DFT results

According to HSE06 ΔSCF on r2SCAN+rVV10 geometries, a Ti atom (in C6H18N3Ti; bonded to 3 N, and to As of the surface) of the adsorbed product of the step Ti(NMe2)4 → Ti(NMe2)3* + NMe2* on clean GaAs(110) slab (at a coverage of 0.74/nm²) (remark: not checked against measurements; the product may have lower forms; less sure, as electrons probably drifted into a level that the hole pulls down; less sure for a transition metal in a compound) has a core-level Ti 2p3/2 binding-energy shift (relative to Ti bonded to 4 N in gaseous Ti(NMe2)4) of 0.17 eV.